Simulation summary

- NaCaScF6 [P-3]: DFT-r2SCAN theoretical energy band gap 6.90 eV
- AgSbTe2 (silver antimony ditelluride) [Fd-3m]: DFT-HSE06 theoretical energy band gap 0.00 eV [measured: AgSbTe2 (rocksalt, Fm-3m): band gap 0.01 eV]
- β-lead difluoride: DFT-PBE theoretical energy band gap 4.42 eV [measured: band gap 5.0 eV (cubic)]
- FrAg3S2 [P-3m1]: HSEsol theoretical energy band gap 2.91 eV